Simulation summary

| Formula | Symmetry | System | Theory | Remark | Highest optical phonon frequency at Γ [cm-1] |
|---|---|---|---|---|---|
| RhNi₂Mg₃ | P4/mmm, tetragonal | - | DFT (PBEsol) | without LO-TO splitting | 330 |
| NaHfS2 | R-3m | - | PET-MAD-S 1.6 (machine-learned potential) | without LO-TO splitting | 319 |
| AlNbO4 | I-4m2 | - | DFT (PBEsol) | without LO-TO splitting | 700 |
| BeCd₄S₄Se | R3m, rhombohedral | - | r2SCAN meta-GGA | without LO-TO splitting | 605 |
| LaHg₃Al | I4mm, tetragonal | -1% biaxial strain in the (001) plane | SevenNet-l3i5 (machine-learned potential) | without LO-TO splitting | 268 |
| RbIO₃ | R3m, rhombohedral | - | DFT (PBEsol) | without LO-TO splitting | 706 |
| MgCd5Se6 | R3 | - | DFT (PBEsol) | without LO-TO splitting | 270 |
| YGe₃ | Cmcm, orthorhombic | +0.8% biaxial strain in the (010) plane | r2SCAN meta-GGA | without LO-TO splitting | 258 |
| Zn2SiO4 | I-42m | - | MACE-MPA-0 (machine-learned potential) | without LO-TO splitting | 855 |
| Cd7S2Te5 | R3m | - | PET-MAD-S 1.6 (machine-learned potential) | without LO-TO splitting | 271 |
| PbMgC₂O₆ | R3̄, rhombohedral | - | HISS | without LO-TO splitting | 1527 |
| AlB₃P₂Sb₂ | Cmm2, orthorhombic | at 6 GPa | HSE06 hybrid DFT | without LO-TO splitting | 678 |
| K₂GeCl₆ | I4/m, tetragonal | +4.5% shear strain between [100] and [001] | r2SCAN meta-GGA | without LO-TO splitting | 315 |
| Sc₂BiS₄ | C2/m, monoclinic | - | DFT (PBEsol) | without LO-TO splitting | 324 |
| MgPb2S3 | P3m1 | - | HSE06 hybrid DFT | without LO-TO splitting | 368 |
| SrAuIn₂Ge | I4mm, tetragonal | +1% uniaxial strain along [110] | r2SCAN meta-GGA | without LO-TO splitting | 198 |
| AlTe | Fm3̄m, cubic | +0.75% uniaxial strain along [001] | PET-OMAD-S (machine-learned potential) | without LO-TO splitting | 166 |
| ScGaAl2N4 | Cmmm | at 8 GPa | r2SCAN meta-GGA | without LO-TO splitting | 793 |
| K₂CdF₆ | Fm3̄m, cubic | on the lattice of Rb2CdF6 | HSE06 hybrid DFT | without LO-TO splitting | 470 |
| beta-PdCu | - | -1.5% biaxial strain in the (111) plane, other dimensions held | HISS | without LO-TO splitting | 229 |
| BaRaCaSO₆ | F4̄3m, cubic | - | vdW-DF2 | without LO-TO splitting | 595 |
| Cd₃Zn₂Se₂Te₃ | R3m, rhombohedral | - | r2SCAN meta-GGA | without LO-TO splitting | 217 |
| Cu₂SiTe₃ | Cmc2₁, orthorhombic | - | PET-OMAD-S (machine-learned potential) | without LO-TO splitting | 343 |
| Ti4HfC4 | I4/m | - | PET-OMat-S (machine-learned potential) | without LO-TO splitting | 637 |
| Ir₇Rh | Fm3̄m, cubic | - | PET-OMat-S (machine-learned potential) | without LO-TO splitting | 208 |
| Rb4GaBr5 | I4 | - | PET-OMat-S (machine-learned potential) | without LO-TO splitting | 112 |
| Zr₆CuSn | Pm3̄, cubic | - | DFT (PBEsol) | without LO-TO splitting | 251 |
| Pb6SSe5 | C2/m | - | HSE06 hybrid DFT | without LO-TO splitting | 166 |
| Na₂TaBiO₆ | R3, rhombohedral | - | r2SCAN meta-GGA | without LO-TO splitting | 827 |
| MgCN₂ | P6₃/mmc, hexagonal | +0.75% shear strain between [1-100] and [11-20] | r2SCAN meta-GGA | without LO-TO splitting | 2317 |
| TaAu | Cmcm, orthorhombic | on the lattice of TaPt | EAM (force field) | without LO-TO splitting | 154 |
| AuPS₂ | Pm, monoclinic | - | rev-vdW-DF2 | without LO-TO splitting | 564 |